First-principles data

Calculations on the gas-phase reaction AlMe2(iPr) → AlHMe2 + propene with CCSD(T)//PBE0-D3(BJ) (remark: not checked against measurements) yield a reaction enthalpy at 298 K of 95.8 kJ/mol. With CCSD(T)//ωB97X-D3(BJ), we obtain for the vapor-phase conversion of RuF₅ and AlCl₃ into RuClF₄ and AlCl₂F by exchange of ligands (remark: not checked against measurements) a reaction enthalpy at 298 K of -97.4 kJ/mol. Calculations on the vapor-phase conversion of Hf(CH₃O)₄ and Al(CH₃)₃ into Hf(CH₃O)₃(CH₃) and Al(CH₃O)(CH₃)₂ by exchange of ligands with r2SCAN-D4//ωB97X-D3(BJ) (remark: not checked against measurements) yield a reaction enthalpy at 298 K of 23.3 kJ/mol. Calculations on the gas-phase reaction AlH2(iBu) → AlH3 + Me2C=CH2 with PBE0-D3(BJ) (remark: not checked against measurements) yield a reaction enthalpy at 298 K of 112.8 kJ/mol and a reaction entropy at 298 K and 1 bar of 142 J/(mol K).